{"compound": "Ba2PtInO6", "space_group": "R-3m", "method": "r2SCAN", "spin stiffness D [meV Å²]": 488, "exchange stiffness coefficient [pJ/m]": 1.3}
{"compound": "CsPbBr3", "space_group": "P4/mbm", "method": "HSE06 with spin–orbit coupling", "undoped electrical conductivity over relaxation time along the a axis at 600 K [×10¹⁸ per Ω m s]": 3.4e-06, "intrinsic electrical conductivity in the c direction divided by the relaxation time at 600 K [×10¹⁸ per Ω m s]": 4.9e-06}